DFT results

Calculations on the reaction [C4H7O2]* + Hf(NMe2)4 → NMe2* + [C4H7O2]Hf(NMe2)3 (Hf(NMe2)4 = tetrakis(dimethylamido)hafnium) at a full inhibitor layer of butanoic acid (bound by nPrCOOH + OH* → C4H7O2* + H2O; 3.4 per nm²) on amorphous SiO2 with 4.1 OH per nm² (1.45 nm² cell, gas at 10 Pa) with transition-state theory on ωB97M-V//r2SCAN+rVV10 (remark: not checked against measurements; an unconfirmed saddle; one patch of a glass that a learned potential made; the slab has a lower form; with estimated vibrations) yield a log10[k(250 °C)/s⁻¹] for the adsorbed precursor state reacting of -3.2.
Calculations on the reaction Ru(tmm)(CO)3 → Ru(tmm)(CO)2* + CO (Ru(tmm)(CO)3 = tricarbonyl(trimethylenemethane)ruthenium) at a full inhibitor layer of butanoic acid (bound by nPrCOOH + NH2* → C4H7O2* + NH3; 4.3 per nm²), less one molecule per cell, on a-Si3N4 with 4.3 NH2/nm² and 4.3 NH/nm² (1.16 nm² slab cell, gas phase at 10 Pa) with transition-state theory on optB88-vdW//r2SCAN+rVV10 (remark: not checked against measurements; its edge-sharing tetrahedra may be unusually reactive; one patch of a glass that a learned potential made; the slab has a lower form; with estimated vibrations) yield a log10[k(250 °C)/s⁻¹] for the adsorbed precursor state reacting of -6.7.